B2 CaCd (Pm-3m) was studied in PET-MAD-S 1.6 (machine-learned potential), where its volume equals 28 Å³ per atom. Within GGA-PBE, AlGa₂GdO₆ (Cm) is found to have a volume of 12 Å³ per atom. Within HSE06+D4, CaZn3O4 (R3m) (-1.2% uniaxial strain along [11-20]) is found to have a theoretical band gap of 2.7 eV. Within PBE+U, Cs2RbFe3F9 (R-3m) is found to have a largest spin moment on one atom of 3.770 μB. When unstrained C (diamond, Fd-3m) is measured, the band gap is 5.4 eV (298 K). Within GW (G0W0 from PBE), C (Fd-3m) (+2.4% biaxial strain in the (001) plane) is found to have a theoretical band gap of 4.6 eV. Within PET-OMAD-S (machine-learned potential), Al₃Ga₃N₅Sb (Cm) is found to have a shear modulus (Hill average) of 70.26 GPa and a Young's modulus (Hill average) of 178.1 GPa. N₇Nb₄Ta₃ (I4/mmm) was studied in optB88-vdW, where its theoretical band gap equals 0.0 eV. HfN₂Nb (P-6m2) was studied in GGA-PBE, where its density equals 11.10 g/cm³, its mean distance to the nearest neighbour equals 2.229 Å, its lattice constant a equals 3.050 Å, its lattice constant c equals 5.560 Å and its mean distance from the Nb site to its 6 nearest neighbours equals 2.215 Å.